Calculated properties

Compound, Symmetry, Case, Theory, Result
Sn2Zn2CdMgO8, C2/m, -, LDA, formation energy per atom -1.88 eV/atom
Ni2BaP2, I4/mmm, "(100) surface, 5.9 Å film", vdW-DF-C09, surface energy σ 1.36 J m-2
CrMo2NbN4, P-6m2, "In(Cr), 1 in 4", PET-OMat-S (machine-learned potential), substitution energy E_sub 3.46 eV
NbTaC2, R-3m, "N(i)⁰, 28-atom cell", GGA-PBE, mean density of states in a window of roughly ±0.4 eV centred on EF 0.309 states/eV per atom